Computed values

Compound & System & Functional & Remark & Mo 3d5/2 core-level binding energy (CLBE, from the surface's pre-adsorption vacuum level, aligned to one measured peak) [eV] \\
\hline
α-cristobalite SiO2(101) with 4.9 single silanols per nm² & Mo atom (in C12H31MoN4; bonded to 4 N, and to O of the surface) of the adsorbed product of the step O-H* + Mo(NtBu)2(NMe2)2 → O-Mo(NtBu)(NHtBu)(NMe2)2*, coverage 0.61 per nm² & PBEsol ΔSCF on r2SCAN+rVV10 geometries & its lab check passed, but had no case like this; its calibration, in a metal, may not carry over; the product may have lower forms; functionals disagree widely; less sure for a transition metal in a compound & 235.92 \\